Compound  System  Method  Remark  Minimum segregation energy over all sites, relative to a substitutional site in bulk Cu (negative if bound) [eV]
Si at the Σ7 (321)[-111] symmetric tilt grain boundary in fcc Cu  one solute atom per 0.96 nm²  DFT-PBEsol  the same calculation in r2SCAN missed its lab check  -0.39